{"formula": "GaInSe₂", "sg": "No. 160", "case": "atomically thin sheet, 1 layer", "xc": "PET-OMAD-S+D3(BJ) (machine-learned potential)", "energy of cleavage [J/m2]": 0.5}
{"formula": "PtSnSe₄", "sg": "No. 10", "case": "atomically thin sheet, 1 layer", "xc": "optB88-vdW", "energy of cleavage [J/m2]": 0.4}
{"formula": "WAsBr", "sg": "No. 186", "case": "atomically thin sheet, 1 layer", "xc": "rev-vdW-DF2", "energy of cleavage [J/m2]": 0.5}
{"formula": "graphite (C)", "sg": "P63/mmc", "case": "sheet, 5 layers", "xc": "rev-vdW-DF2", "remark": "doubtful: differences from other cells or methods may come from unequal k-meshes, smearings or other settings", "energy of cleavage [J/m2]": 0.4}
{"formula": "4Hb-TaSe2", "sg": "P63/mmc", "case": "sheet, 2 layers", "xc": "LDA", "energy of cleavage [J/m2]": 0.4}
{"formula": "alpha-HfNCl", "case": "atomically thin sheet, 1 layer", "xc": "optB88-vdW", "energy of cleavage [J/m2]": 0.3}
{"formula": "GeBi₂Te₄", "sg": "No. 166", "case": "atomically thin sheet, 2 layers", "xc": "optB86b-vdW", "energy of cleavage [J/m2]": 0.4}
{"formula": "BiSbSeTe2", "sg": "R3m", "case": "sheet, 2 layers", "xc": "PET-OMAD-S+D3(BJ) (machine-learned potential)", "energy of cleavage [J/m2]": 0.7}
{"formula": "MoSTe", "sg": "No. 160", "case": "atomically thin sheet, 2 layers", "xc": "LDA", "energy of cleavage [J/m2]": 0.4}
{"formula": "MoWS₃Se", "sg": "No. 8", "case": "atomically thin sheet, 2 layers", "xc": "PBE+D3(BJ)", "energy of cleavage [J/m2]": 0.6}
{"formula": "GeSSe", "sg": "P3m1", "case": "sheet, 1 layer", "xc": "PBE+D3", "energy of cleavage [J/m2]": 0.3}
{"formula": "PAsO4", "sg": "Pnma", "case": "sheet, 1 layer", "xc": "rev-vdW-DF2", "energy of cleavage [J/m2]": 0.8}
{"formula": "Mo₅Se₇Te₃", "sg": "No. 8", "case": "atomically thin sheet, 2 layers", "xc": "PET-OMAD-S+D3(BJ) (machine-learned potential)", "energy of cleavage [J/m2]": 0.9}
{"formula": "ScBiSe₂Te", "sg": "No. 160", "case": "atomically thin sheet, 2 layers", "xc": "PBE+D3(BJ)", "energy of cleavage [J/m2]": 0.5}
{"formula": "ScSbSeTe2", "sg": "Cm", "case": "sheet, 1 layer", "xc": "PBE+D3(BJ)", "energy of cleavage [J/m2]": 0.4}
{"formula": "SnZrS₄", "sg": "No. 10", "case": "atomically thin sheet, 5 layers", "xc": "rVV10", "energy of cleavage [J/m2]": 0.4}